When a (101) slab of tetragonal Nb5 Se4 in I4/m, No. 87 (6.4 Å film) is calculated with GGA-PBEsol, the E_surf is 1.5 J/m².

We ran GGA-PBEsol on a (010) slab of orthorhombic Rh5 Ru1 Y6 in Cmmm, No. 65 (21.5 Å film) and found that its E_surf is 1.5 J/m².

When a (001) slab of tetragonal Ge1 O6 Ti2 in P4_2/mnm, No. 136 (8.8 Å film) is calculated with HSE, the E_surf is 1.8 J/m².

We ran r²SCAN on the (10-10) surface of CdCo2F6 in P-31m (4.5 Å film) and found that its E_surf is 0.9 J/m².